DFT results

formula & symmetry & method & formation enthalpy [eV per atom] & experiment \\
\hline
Ba8Al12O25 & P-43m & hybrid DFT (HSE06) & -3.08 & - \\
silver selenide & Cmcm & DFT (r2SCAN) & -0.08 & Ag2Se (P212121): formation enthalpy = -38 kJ/mol (298 K) \\
Bi4O4Se3 & Amm2 & r2SCAN+rVV10 & -0.96 & - \\
Zr2GaSbTe2 & P-4m2 & DFT (r2SCAN) & -0.88 & - \\